{"formula": "In5Ag", "sg": "Cmmm, No. 65", "xc": "r2SCAN meta-GGA", "volume [Å³ per atom]": 24.3}
{"formula": "CuRhMg5", "sg": "P4/mmm, No. 123", "xc": "r2SCAN+SOC", "volume [Å³ per atom]": 18.9}
{"formula": "YCoGa5", "sg": "P4/mmm", "xc": "mBEEF", "volume [Å³ per atom]": 16.8}
{"formula": "ordered Ge0.75Sn0.25Se0.5Te0.5", "sg": "P4mm, No. 99", "case": "+1.6% uniaxial strain along [110]", "xc": "PET-OMat-S (machine-learned potential)", "volume [Å³ per atom]": 27.4}
{"formula": "AlCo4Mn2Ge", "sg": "P4/mmm, No. 123", "case": "+3% uniaxial strain along [001]", "xc": "DFT (PBEsol)", "volume [Å³ per atom]": 11.4}
{"formula": "Zn2Ag3Nb", "sg": "P4/mmm, No. 123", "xc": "BEEF-vdW", "volume [Å³ per atom]": 17.1}
{"formula": "V4W4Sn", "sg": "Imm2", "case": "at 2 GPa", "xc": "MACE-MPA-0 (machine-learned potential)", "volume [Å³ per atom]": 15.4}
{"formula": "Ir3PtGe2", "sg": "P-6m2, No. 187", "xc": "BEEF-vdW", "volume [Å³ per atom]": 15.1}